First-principles data

Sc5Ge2 (#15), (20-1) surface by DFT-r2SCAN -> surface energy 1.29 J/m2
TiSnO4 (Cmmm) by r²SCAN+U -> bulk modulus 221 GPa